Simulation summary

At the hybrid DFT (HSE06) level, V_O with added H near the a-Al2O3/a-In3GaZn2O8 interface (at a depth of 1.3 Å in amorphous Al2O3 from interface 1) (remark: one site in one model; a nearby site is lower; a lower state of another sort isn't counted; a lower structure may be missing; the passivant doesn't stay bonded at the defect; includes a wider rearrangement of the stack; its depth differs with its charge; not checked against measurements) shows a binding energy (positive if bound) relative to interstitial H 5.8 Å into the amorphous Al2O3, Fermi level at the VBM of amorphous In3GaZn2O8 of 1.22 eV and an energy to release H to an interstitial site 5.8 Å into amorphous Al2O3, Fermi level at the CBM of amorphous In3GaZn2O8 of 1.22 eV.